First-principles data

Formula; Symmetry; Functional; Specific isochoric heat capacity cv at T = 298 K [J/(g K)]
Ge1 K1 La1 S4; P2_1, no. 4; r²SCAN+rVV10; 0.422